Computed values

MnP-type iron(III) phosphide, (100) slab, 10.2-Å-thick slab
functional: PBEsol
remark: not the ground state
DOS within ~0.2 eV of E_F: 0.728 states/eV per atom
DOS spin polarization near E_F: -23.50 %
largest local spin magnetic moment μ_spin: 1.117 μB

CdPbSeTe (R3m, #160), (11-20) slab, 4.3-Å-thick slab
functional: HSE06
ionization potential (IP): 5.56 eV